Simulation summary

DFT-PBEsol gives Ba5SrS4O2 (C2/m, No. 12) (remark: doubtful: the cell and its end members may not have kept one structure) a Ba5SrO6–Ba5SrS6 mixing energy (C2/m endmembers as reference) of 89.55 meV/atom.